Calculated properties

Task: estimate the band alignment in G0W0 (on r²SCAN's bands) result for the (101) HfCs2I4Br2 surface [P42/mnm] (remark: about 0.4 eV more on a face of like energy).
Answer: margin for making oxygen at pH 7 by G0W0 2.02 eV